DFT results

transition-state theory on rev-vdW-DF2//r²SCAN+rVV10 (no better than guessing on published processes) run on bare W(110) versus amorphous Si3N4 with surface densities of 4.3 nm⁻² NH2 and 4.3 nm⁻² NH, initial uptake of dimethylbis(methylcyclopentadienyl)hafnium after the inhibitor aniline (100 Pa; a layer with a one-molecule gap in each cell wherever it stays), p_precursor = 10 Pa (remark: this method missed its lab check on sticking probabilities; first steps on ideal surfaces, not a film's selectivity; one patch of a glass that a learned potential made; the slab has a lower form; this approach missed its lab check on selectivity; uptake on W(110) may be too high) finished: log10 of the ratio of the uptake rate on W(110) to that on Si3N4 at 150 °C = 10.5, log10 of the ratio of the uptake rate on W(110) to that on Si3N4 at 250 °C = 9.8, log10 of the ratio of the uptake rate on W(110) to that on Si3N4 at 350 °C = 9.4